{"formula": "ZnS(001)/Ta interface", "xc": "r2SCAN with HSE06 band edges", "remark": "this method failed a lab check: a barrier's change between two contacts on one III–V crystal; this method failed a lab check: a barrier's change between two nitrides or other such compounds on Si or Ge", "n-type barrier height [eV]": 1.10, "p-type barrier height [eV]": 2.26, "experiment": "Ta on ZnS: Schottky barrier for electrons = 1.1 eV (300 K, n-type, highest reported value)"}
{"formula": "V(110) on ZrO2(100) (polar orthorhombic hafnia structure)", "xc": "r2SCAN+rVV10 with HSE06 band edges", "n-type barrier height [eV]": 1.11}
{"formula": "Cmcm Pd3S(001) on F-43m ZnS(110)", "xc": "r2SCAN+rVV10 with HSE06 band edges", "remark": "this method failed a lab check: a barrier's change between two metals on one substrate", "n-type barrier height [eV]": 1.72, "p-type barrier height [eV]": 1.69}
{"formula": "Ni(001) on La-ended La2SiO5(010) (X1 oxyorthosilicate structure)", "xc": "r2SCAN+rVV10 with HSE06 band edges", "n-type barrier height [eV]": 2.47}
{"formula": "cubic ScPt₃(100)/cubic ZnTe(100) contact", "xc": "r2SCAN+rVV10 with HSE06 band edges", "remark": "this method failed a lab check: a barrier's change between two metals on one substrate", "n-type barrier height [eV]": 1.73, "p-type barrier height [eV]": 0.305}
{"formula": "monoclinic HfTe₃(001)/tetragonal SnF₄(001) contact", "xc": "r2SCAN+rVV10 with HSE06 band edges", "remark": "this method failed a lab check: a barrier's change between two metals on one substrate", "n-type barrier height [eV]": 0.0310, "p-type barrier height [eV]": 5.51}
{"formula": "α-Al(100)/tetragonal Ba₂SnO₄(001) contact", "xc": "r2SCAN+rVV10 with HSE06 band edges", "remark": "this method failed a lab check: a barrier's change between two metals on one substrate", "n-type barrier height [eV]": 0.969, "p-type barrier height [eV]": 3.45}
{"formula": "interface between Fe(110) and corundum-structured Al₂O₃(011̄2)", "xc": "r2SCAN+rVV10 with HSE06 band edges", "n-type barrier height [eV]": 3.89}
{"formula": "P21/m ZrTe3(001) on F-43m AlSb(100)", "xc": "r2SCAN+rVV10 with HSE06 band edges", "remark": "this method failed a lab check: a barrier's change between two metals on one substrate", "n-type barrier height [eV]": 1.35, "p-type barrier height [eV]": 0.203}
{"formula": "orthorhombic BiTi₈O₇(010)/orthorhombic BaCl₂(001) contact", "xc": "r2SCAN+rVV10 with HSE06 band edges", "remark": "this method failed a lab check: a barrier's change between two metals on one substrate", "n-type barrier height [eV]": 2.74, "p-type barrier height [eV]": 3.51}
{"formula": "Ge(110)/VGe₂ interface", "xc": "r2SCAN with HSE06 band edges", "n-type barrier height [eV]": 0.680, "p-type barrier height [eV]": -0.0270}
{"formula": "P42/mnm RuO2(110) on Fm-3m Na2Te(111)", "xc": "r2SCAN+rVV10 with HSE06 band edges", "remark": "this method failed a lab check: a barrier's change between two metals on one substrate", "n-type barrier height [eV]": 2.33, "p-type barrier height [eV]": 0.387}